{"compound": "CsHf4N5", "space_group": "No. 166", "method": "r2SCAN+rVV10", "bulk modulus [GPa]": 174}
{"compound": "Cu3Ta7O19", "space_group": "P63/m", "system": "(10-10) surface", "method": "r2SCAN", "ionization potential [eV]": 5.71}
{"compound": "Ni3CoTe8", "space_group": "No. 51", "method": "r2SCAN", "density [g/cm³]": 6.95, "energy above competing phases [meV/atom]": 15, "cohesive energy [eV/atom]": 3.27, "states at Fermi level [per eV per atom]": 0.41}
{"compound": "Lu2IrAl3", "space_group": "P63/mmc", "system": "(11-20) surface", "method": "r2SCAN", "surface energy [J/m2]": 1.64}
{"compound": "Rh3Zn4", "space_group": "R-3", "system": "(3-1-21) surface", "method": "r2SCAN", "work function [eV]": 4.48}
{"compound": "YPtPb (11-21)", "space_group": "No. 189", "method": "RPBE", "adsorption energy of C by RPBE [eV]": 3.13, "adsorption energy of CH3 by RPBE [eV]": 0.79, "adsorption energy of C less that of CH3 by RPBE [eV]": 2.33}
{"compound": "CaMg2Se3", "space_group": "No. 164", "method": "r2SCAN+rVV10", "binding energy of a hydrogen-like donor [meV]": 39.9, "orbital radius of a hydrogen-like donor [Å]": 12.1, "static permittivity that screens a point charge": 14.6}
{"compound": "BaLa2W6Si6C3", "space_group": "No. 123", "method": "r2SCAN", "formation energy [eV/atom]": -0.33}
{"compound": "Ti8IrPt7Ge8", "space_group": "No. 216", "method": "r2SCAN, for its lowest face", "surface energy [J/m²]": 1.75, "work function [eV]": 4.44}
{"compound": "Cr2Zr2SiO12", "space_group": "Pbcn", "method": "BEEF-vdW", "magnetic moment [μB/atom]": 0.00}
{"compound": "orthorhombic Mn2B", "space_group": "Fddd", "system": "(113) surface", "method": "r2SCAN", "surface energy [J/m2]": 2.67}
{"compound": "Hf5Ir3B (10-11)", "space_group": "No. 193", "method": "PBEsol", "surface energy [J/m2]": 2.14}